1. 4H-silicon carbide, H-C pair (H_i–C_Si), polytype: 4H, defect charge: 0, total spin: 1/2, Si site: hexagonal, approx. defect point group: Cs: DD-PBE0 on HSE06 geometries net spin on all the C atoms 0.71 electrons, net spin on all the H atoms 0.05 electrons, net spin on all the Si atoms 0.24 electrons
2. beta-silicon nitride, O-C pair (O_N–C_Si), q = 0, S = 1/2, 3-fold coordinated N site with a mean Si–N distance of 1.73 Å, approximate Cs symmetry: PBEsol on HSE06 geometries net spin on all the C atoms 0.56 electrons, net spin on all the N atoms 0.29 electrons, net spin on all the O atoms 0.00 electrons, net spin on all the Si atoms 0.15 electrons
3. α-quartz SiO2 (space group P3221), C on Si's site next to interstitial Cu, charge +2, spin 1/2, about C1 symmetry: HSE06 net spin on all the C atoms 0.00 electrons, net spin on all the Cu atoms 0.75 electrons, net spin on all the O atoms 0.25 electrons, net spin on all the Si atoms 0.00 electrons
4. Si (silicon), Zn-C pair (Zn_Si–C_Si), defect charge 0, total spin 1, approximate point group C3v: HSE06 net spin on all the C atoms 0.01 electrons, net spin on all the Si atoms 1.75 electrons, net spin on all the Zn atoms 0.23 electrons